Simulation summary

ZnCuO2 (P3m1) / DFT-r2SCAN / cell volume per atom: 11.5 Å^3/atom
ordered NiGe0.5Si0.5 (Pmn21) / PET-OMat-S (machine-learned potential) / lowest optical phonon frequency at Γ (imaginary shown as negative): 122.1 cm^-1
K3Cl2I (P-6m2), under an applied pressure of 8 GPa / DFT (LDA) / calculated lowest direct bandgap: 3.107 eV
AgSbSe2 (P3m1) / DFT-PBEsol / calculated lowest direct bandgap: 0.552 eV